DFT results

Calculations on interstitial fluorine in zinc-blende ZnSe [F-43m] (most stable configuration on the diffusion path) with GGA-PBEsol (remark: not checked against measurements) yield an isotropic principal value of the elastic dipole (positive if it expands the crystal) (charge -1, Fermi level at the valence band top) of 1.8 eV.